DFT results

When Au$_{3}$Pd$_{3}$Mo$_{2}$ (space group Pmmn) is calculated with SOGGA11, the density of states within about 0.4 eV of the Fermi level is 1.116 states/eV per atom and the largest spin moment on one atom is 0.000 μB. When AlCu$_{8}$ (space group I4/mmm) is calculated with r2SCAN, the density of states within about 0.2 eV of the Fermi level is 0.313 states/eV per atom, the shear modulus (Hill average) is 54.19 GPa, the Young's modulus (Hill average) is 145.8 GPa, the elastic constant C11 is 261.4 GPa, the elastic constant C12 is 74.49 GPa and the elastic constant C13 is 138.8 GPa. When AlAsS2 (space group P2/c) is calculated with RPA@r2SCAN (remark: doubtful: it includes the strain energy of another functional's geometry), the formation energy is -0.74 eV/atom. We ran HSE06 on Cu3Li (space group Pm-3m) and found that its theoretical band gap is 0.00 eV. We ran PBEsol on Hg$_{3}$MgS$_{4}$ (space group C2/m) and found that its theoretical band gap is 0.45 eV. When BeMgSi$_{2}$As$_{4}$ (space group I$\bar{4}$) is calculated with LAK, the formation energy is -0.27 eV/atom. When Ti3TaTl2C2 (space group P3m1) is calculated with SCAN (remark: doubtful: it includes the strain energy of another functional's geometry), the formation energy is -0.65 eV/atom. When ZrHf$_{3}$O$_{2}$ (space group C2/m) is calculated with HSEsol, the theoretical band gap is 0.00 eV. When AuAlF$_{6}$ (space group R$\bar{3}$) is calculated with MVS (remark: doubtful: a missing or small moment may come from starting with too little spin, or none), the theoretical band gap is 0.00 eV. We ran SOGGA on Cd2Sn2PSb3 (space group C2) and found that its formation energy is 0.03 eV/atom. We ran HSE06 on Ti5CuNi2 (space group P42/mmc) (remark: doubtful: it includes the strain energy of another functional's geometry) and found that its formation energy is -0.02 eV/atom. When TaSi$_{2}$C$_{3}$ (space group P3m1) (under an applied pressure of 6 GPa) is calculated with LDA, the density of states within about 0.4 eV of the Fermi level is 0.213 states/eV per atom. We ran TASK on CBrN (space group I4mm) and found that its electron effective mass is 0.98 m_e. When V6AlGa (space group P-4m2) (-1.5% biaxial strain in the (001) plane, other dimensions held) is calculated with r2SCAN, the density of states within about 0.4 eV of the Fermi level is 1.173 states/eV per atom, the spin polarisation near the Fermi level is -11.15 % and the largest spin moment on one atom is 0.588 μB. We ran SOGGA on Pb6CdS7 (space group I4/mmm) and found that its theoretical band gap is 0.61 eV. We ran SevenNet-l3i5 (machine-learned potential) on Ga$_{2}$Al$_{3}$Na$_{3}$N$_{6}$ (space group P$\bar{6}$) and found that its volume is 12.5 Å³/atom.